Calculated properties

r²SCAN gives Zr$_2$TiMoN$_4$ (space group P2/m) an a of 5.342 angstrom, a lattice constant b of 3.161 angstrom, a unit cell dimension c of 5.506 angstrom, a density ρ of 7.262 g/cm³, an avg. NN distance r$_{NN}$ of 2.188 angstrom and a conventional unit cell angle β of 109.9 degrees.
AM05 gives Ti2TaC (space group P63/mmc) (at 15 GPa) a density of states within about 0.2 eV of the Fermi energy of 0.859 states/eV per atom.
r²SCAN gives SrMoS$_3$ (space group Pm$\bar{3}$m) (at 4.5 GPa) a calculated bandgap of 0.00 eV.
EAM (force field) gives Au3Cu (space group Pm-3m) (+2% biaxial strain in the (111) plane, other dimensions held) an energy difference ΔE with respect to the unstrained lattice of 14.76 meV per atom and a direction-averaged in-plane stress σ$_{ip}$ (positive for tension) of 6.916 GPa.
r²SCAN+D3(BJ) predicts that SnS$_2$ (space group R$\bar{3}$m) (at 1 GPa) has a (V − V$_0$)/V$_0$ of -3.219 %.
r²SCAN+D3(BJ) gives Pt$_3$Se$_4$Te$_2$ (space group Cm) (at 4.5 GPa) a calculated bandgap of 0.00 eV.
HSE gives Cd$_7$BeS$_6$Se$_2$ (space group P3m1) a density ρ of 4.769 g/cm³, an avg. NN distance r$_{NN}$ of 2.485 angstrom, an a of 4.122 angstrom, a unit cell dimension c of 27.13 angstrom and a mean bond length between the Be site and its 4 nearest neighbours of 2.368 angstrom.
MACE-MPA-0 (machine-learned potential) predicts that Sc$_6$CSb (space group R$\bar{3}$) (remark: doubtful) has a formation energy of -0.43 eV atom⁻¹.
BEEF-vdW predicts that TiSTe (space group Aem2) (remark: doubtful: it includes the strain energy of another functional's geometry) has a formation energy of -1.03 eV atom⁻¹.
optB88-vdW predicts that C6H9N3S2 (space group P21) (remark: doubtful: it includes the strain energy of another functional's geometry) has a formation energy of -0.09 eV atom⁻¹.
SevenNet-0 (machine-learned potential) gives Ca$_2$CeIr (space group Cmcm) a mean atomic volume of 30.6 Å^3/atom.
GFN1-xTB (tight binding) predicts that 2H-NbS$_2$ (started as trigonal prismatic (2H)) (remark: doubtful: it relaxed to a cell whose proportions differ from the given one's by over 8%) has a density of states within about 0.2 eV of the Fermi energy of 1.456 states/eV per atom and an energy difference ΔE with respect to the P63/mmc phase of 14.85 meV per atom.
GGA-PBEsol gives Ga2Si2S7 (space group C2/m) a harmonic average of the effective mass of holes over crystal directions of 1.437 m_0, a Hill-averaged shear modulus G$_H$ of 14.56 GPa, a modulus of elasticity (Hill average) of 40.05 GPa, a VRH Poisson's ratio of 0.375 and a longitudinal wave velocity of the polycrystalline aggregate of 4.945 km/s.
HSE predicts that ZrSnSi$_2$O$_8$ (space group I$\bar{4}$) (+3% biaxial strain in the (001) plane, other dimensions held) has a calculated minimum direct band gap of 4.091 eV and an optical transition energy (median) of 10.62 eV.
MACE-MPA-0+D3(BJ) (machine-learned potential) gives BeCu$_2$I$_4$ (space group I$\bar{4}$2m) a mean atomic volume of 28.2 Å^3/atom.
HSE06+D3(BJ) predicts that TaMo$_3$Se$_7$Te (space group P3m1) has a density of states within about 0.4 eV of the Fermi energy of 0.194 states/eV per atom.
HSE predicts that RhCo$_2$Pt$_2$Al$_5$ (space group P4/mmm) (remark: doubtful) has a C44 of 109.8 GPa, a VRH Poisson's ratio of 0.298, a longitudinal wave velocity of the polycrystalline aggregate of 5.436 km/s, a transverse wave speed c$_T$ in a polycrystalline solid of 2.917 km/s and a Debye temperature derived from elastic moduli of 410.4 K.
GGA-PBEsol predicts that TlMnF$_3$ (space group Pm$\bar{3}$m) (+1% uniaxial strain along [001]) (remark: doubtful) has an electron effective mass m* of 0.48 m_0.
r²SCAN gives Ba$_2$Hf$_2$ZrO$_8$ (space group C2/m) an electron effective mass m* of 1.39 m_0.
r²SCAN+rVV10 predicts that Co$_3$Ru$_2$ (space group P4/mmm) has a calculated bandgap of 0.00 eV.
r²SCAN predicts that VPd$_4$Au$_3$ (space group Fmmm) (-3% biaxial strain in the (001) plane, other dimensions held) (remark: doubtful: the cells may be in different spin or electronic states, so their differences needn't come from the stated change) has a density of states within about 0.4 eV of the Fermi energy of 0.684 states/eV per atom, a largest local magnetic moment (spin contribution) of 1.838 μ_B, an energy difference ΔE with respect to the unstrained lattice of 32.85 meV per atom and a direction-averaged in-plane stress σ$_{ip}$ (positive for tension) of -12.62 GPa.
AM05 predicts that Sr$_2$Ni$_4$Mg$_3$Zn$_3$ (space group P2/m) has a mean atomic volume of 18.0 Å^3/atom.
GGA-PBEsol gives BeZn2Se2Te (space group P3m1) (+2.25% biaxial strain in the (10-10) plane) a harmonic average of the effective mass of holes over crystal directions of 0.277 m_0, an energy difference ΔE with respect to the unstrained lattice of 7.983 meV per atom and a direction-averaged in-plane stress σ$_{ip}$ (positive for tension) of 2.566 GPa.
GW (G0W0@HSE06) gives Zr$_2$N$_2$O (space group I4/mmm) (+3% biaxial strain in the (100) plane, other dimensions held) a calculated minimum direct band gap of 3.296 eV.
r²SCAN predicts that RbAuF$_6$ (space group R$\bar{3}$) (remark: doubtful) has an electron effective mass m* of 5.03 m_0.
GGA-PBEsol predicts that Zr$_8$Zn$_4$InGa$_3$ (space group Immm) (-3% biaxial strain in the (010) plane) has a density of states within about 0.4 eV of the Fermi energy of 0.707 states/eV per atom, an energy difference ΔE with respect to the unstrained lattice of 14.14 meV per atom and a direction-averaged in-plane stress σ$_{ip}$ (positive for tension) of -4.197 GPa.
MACE-MPA-0+D3(BJ) (machine-learned potential) gives MgCdSn$_4$O$_6$ (space group Pm) (-2% biaxial strain in the (001) plane) a mean atomic volume of 17.3 Å^3/atom.
PET-OMat-S (machine-learned potential) gives Ti$_8$C$_2$N$_3$ (space group C2/m) (+0.75% biaxial strain in the (001) plane) an energy difference ΔE with respect to the unstrained lattice of 1.470 meV per atom and a direction-averaged in-plane stress σ$_{ip}$ (positive for tension) of 2.531 GPa.
MS-B86bl predicts that MgRh$_5$P (space group P4/mmm) (on the lattice of MgPt5P) has a density of states within about 0.2 eV of the Fermi energy of 0.947 states/eV per atom.
r²SCAN predicts that Y$_6$WS$_{12}$ (space group R$\bar{3}$) (-1.6% biaxial strain in the (0001) plane) has an electron effective mass m* of 0.82 m_0.
PBEsol+SOC predicts that Rh3Co (space group Pm-3m) has a density of states within about 0.2 eV of the Fermi energy of 1.525 states/eV per atom, a largest local magnetic moment (spin contribution) of 1.769 μ_B and a largest magnitude of the atomic orbital moment μ$_L$ of 0.085 μ_B.
PET-MAD-S 1.6 (machine-learned potential) gives Ti$_2$Nb$_3$Ru$_5$ (space group P4/mmm) (remark: without LO-TO splitting) a highest Γ-point phonon frequency of 269 cm⁻¹.